| crystal | case | functional | remark | Ea,fwd [eV] |
|---|---|---|---|---|
| interfacial Si dangling bond (O₂Si back-bonds) at the Si(001)/SiO₂ interface, structural model 2 | 0.9 Å into the amorphous SiO2 from interface 1, total charge 0, reaction: Si• + HF → Si-F + H | r2SCAN meta-GGA | one path at one site in one model; a route with other bond changes is lower; the released atom ends up bonded, not free; an end point may not be fully relaxed; more than one step, with one saddle converged; not checked against measurements | 0.92 |